{"compound": "Hf(OiPr)4 adsorbed on bare TiN(100)", "system": "adsorbed as the whole molecule, 0.56 per square nanometre", "method": "vdW-DF2", "remark": "the same calculation in r2SCAN+rVV10 missed its lab check; counts from the monomer, though the vapour can be largely dimers", "energy of adsorption, negative when adsorption is favorable [eV]": -2.89}
{"compound": "SiMe4 adsorbed on hydroxylated bixbyite Y2O3(111), with 3.1 bridging OH per nm²", "system": "adsorbed as the whole molecule, 0.52 per square nanometre", "method": "rev-vdW-DF2//r2SCAN+rVV10", "remark": "not checked against measurements", "energy of adsorption, negative when adsorption is favorable [eV]": -0.47}
{"compound": "Al(CH3)3 adsorbed on Al-terminated RuAl(100) precovered with 1.2 (EtCp) per nm²", "system": "surface cell area 1.61 nm²", "method": "r2SCAN+rVV10//rev-vdW-DF2", "remark": "the same calculation in rev-vdW-DF2 missed its lab check on clean surfaces; the search may have missed a lower arrangement of the layer", "Ead (negative = bound) [eV]": -1.46}
{"compound": "RuO₄ adsorbed on O-precovered Ru(0001) with 9.8 O atoms per nm²", "system": "surface cell area 1.02 nm²", "method": "RPBE//rev-vdW-DF2", "remark": "the same calculation in rev-vdW-DF2 missed its lab check on clean surfaces", "Ead (negative = bound) [eV]": -0.54}
{"compound": "N2O adsorbed on bare W(110)", "system": "coverage 0.88 per nm², intact", "method": "rev-vdW-DF2", "remark": "the same calculation in r2SCAN+rVV10 missed its lab check; at best metastable, as a reacted form is lower in r2SCAN+rVV10", "energy of adsorption, negative when adsorption is favorable [eV]": -2.73}
{"compound": "SiH3(NMe2) adsorbed on bare anatase TiO2(101)", "system": "adsorbed as the whole molecule, 0.86 per square nanometre", "method": "HSE06-D3//r2SCAN+rVV10", "remark": "not checked against measurements", "energy of adsorption, negative when adsorption is favorable [eV]": -1.26}
{"compound": "C2H4 adsorbed on Si-terminated ZrSi2(021) (axes c < a < b)", "method": "RPBE//rev-vdW-DF2", "remark": "the same calculation in rev-vdW-DF2 missed its lab check", "Ead (negative = bound) [eV]": -0.53, "formation energy relative to CH₄(g) and H₂(g) [eV]": 1.90}
{"compound": "tBuOH adsorbed on α-quartz SiO2(0001) with 9.7 geminal silanols per nm²", "system": "adsorbed as the whole molecule, 0.70 per square nanometre", "method": "RPBE-D3//r2SCAN+rVV10", "remark": "the same calculation in r2SCAN+rVV10 missed its lab check", "energy of adsorption, negative when adsorption is favorable [eV]": -0.60}
{"compound": "InCl3 adsorbed on fluorinated α-Al2O3(0001), with 15.3 bridging F per nm²", "system": "coverage 0.73 per nm², intact", "method": "RPBE-D3//r2SCAN+rVV10", "remark": "not checked against measurements; counts from the monomer, though the vapour can be largely dimers", "energy of adsorption, negative when adsorption is favorable [eV]": -0.40}
{"compound": "Si(CH3)3(N(CH3)2) adsorbed on Mo(110)", "method": "RPBE//rev-vdW-DF2", "remark": "the same calculation in rev-vdW-DF2 missed its lab check", "Ead (negative = bound) [eV]": 0.48, "formation energy (gas-phase reference states: CH₄, NH₃, SiH₄, H₂) [eV]": 3.62}
{"compound": "H₂O₂/Si(100)-p(2×2), clean surface with buckled dimers", "system": "adsorbed as the whole molecule, 0.85 per square nanometre", "method": "r2SCAN+rVV10", "remark": "this method missed its lab check; at best metastable, as a reacted form is lower in r2SCAN+rVV10", "energy of adsorption, negative when adsorption is favorable [eV]": -1.05}
{"compound": "SiMe3Cl adsorbed on fluorinated wurtzite ZnO(10-10), with 11.9 F per nm²", "system": "adsorbed as the whole molecule, 0.75 per square nanometre", "method": "ωB97M-V//r2SCAN+rVV10", "remark": "not checked against measurements; the surface is metastable, as it has a lower form; at best metastable, as a reacted form is lower in r2SCAN+rVV10; a bond of the surface opens", "energy of adsorption, negative when adsorption is favorable [eV]": -0.73}
{"compound": "aniline adsorbed on bare monoclinic HfO2(001)", "system": "adsorbed as the whole molecule, 0.95 per square nanometre", "method": "HSE06-D3//r2SCAN+rVV10", "remark": "the surface is metastable, as it has a lower form", "energy of adsorption, negative when adsorption is favorable [eV]": -1.73}
{"compound": "adsorbed H₂O on Ge(110):H with every surface Ge site bearing one H", "system": "adsorbed as the whole molecule, 0.74 per square nanometre", "method": "HSE06-D3//r2SCAN+rVV10", "remark": "not checked against measurements", "energy of adsorption, negative when adsorption is favorable [eV]": -0.13}
{"compound": "CH₃NHCHCH₂/Co(0001) adsorption system", "method": "RPBE//rev-vdW-DF2", "remark": "the same calculation in rev-vdW-DF2 missed its lab check", "Ead (negative = bound) [eV]": -0.11, "formation energy w.r.t. CH₄(g) + NH₃(g) + H₂(g) [eV]": 3.92}
{"compound": "Si₃H₈ adspecies on the Si termination of C54 TiSi₂(111)", "method": "optB88-vdW//rev-vdW-DF2", "remark": "the same calculation in rev-vdW-DF2 missed its lab check; some starts fell apart, so it may be short-lived", "Ead (negative = bound) [eV]": -0.70, "formation energy relative to SiH₄(g) and H₂(g) [eV]": -0.51}
{"compound": "HfCl4 adsorbed on β-Si3N4(10-10) with 4.5 NH2 and 4.5 NH per nm²", "system": "coverage 0.76 per nm², intact", "method": "RPA+rSE@PBEsol//r2SCAN+rVV10", "remark": "not checked against measurements", "energy of adsorption, negative when adsorption is favorable [eV]": -2.12}
{"compound": "Al(CH₃)BrCl adsorbed on the Al-terminated Al₃Ta(110) surface", "method": "RPBE//rev-vdW-DF2", "remark": "the same calculation in rev-vdW-DF2 missed its lab check", "Ead (negative = bound) [eV]": -1.17, "ΔE_form, energy zero set by solid Al and HBr, CH₄, HCl and H₂ gases [eV]": -2.59}
{"compound": "atomic O adsorbed on hydroxylated β-Ga2O3(010), with 5.8 terminal OH and 5.8 bridging OH per nm²", "system": "adsorbate loading of 0.73 per nm²", "method": "HSE06-D3//r2SCAN+rVV10", "remark": "not checked against measurements; at best metastable, as a reacted form is lower in r2SCAN+rVV10; a bond of the surface opens", "energy of adsorption, negative when adsorption is favorable [eV]": -1.52, "adsorption energy relative to ½ O₂ [eV]": 1.19}
{"compound": "O₂ on EtCp-precovered Ir(111) (1.2 EtCp/nm²)", "system": "surface cell area 1.61 nm²", "method": "optB88-vdW//rev-vdW-DF2", "remark": "the same calculation in rev-vdW-DF2 missed its lab check on clean surfaces", "Ead (negative = bound) [eV]": -1.78}
{"compound": "AlEt3 adsorbed on fluorinated monoclinic ZrO2(-111), with 18.0 F per nm²", "system": "adsorbed as the whole molecule, 0.75 per square nanometre", "method": "HSE06-D3//r2SCAN+rVV10", "remark": "not checked against measurements; partly dissociated, with a bond stretched by over 18%; counts from the monomer, though the vapour can be largely dimers; the surface is metastable, as it has a lower form; a bond of the surface opens", "energy of adsorption, negative when adsorption is favorable [eV]": -1.40}
{"compound": "CH₃CH₂CH₃ adsorbed on the Si-terminated NiSi₂(111) surface", "method": "r2SCAN+rVV10//rev-vdW-DF2", "remark": "the same calculation in rev-vdW-DF2 missed its lab check", "Ead (negative = bound) [eV]": -0.30, "formation energy relative to CH₄(g) and H₂(g) [eV]": 1.21}
{"compound": "MoO₂Cl on Si-terminated tetragonal MoSi₂(112)", "method": "r2SCAN+rVV10//rev-vdW-DF2", "remark": "the same calculation in rev-vdW-DF2 missed its lab check; the surface itself rearranges", "Ead (negative = bound) [eV]": -5.19, "formation energy relative to Mo(s), HCl(g), H₂O(g) and H₂(g) [eV]": -3.25}
{"compound": "EtCOOH adsorbed on bare Cu2O(111)", "system": "coverage 0.81 per nm², intact", "method": "ωB97M-V//r2SCAN+rVV10", "energy of adsorption, negative when adsorption is favorable [eV]": -1.78}